Cl₃In, nanosheet, keeping the InBr₃ lattice | DFT (PBEsol) | ionization potential (IP) 8.24 eV
SSeSn, nanosheet | HSE06@PBE (remark: doubtful) | ionization potential (IP) 6.88 eV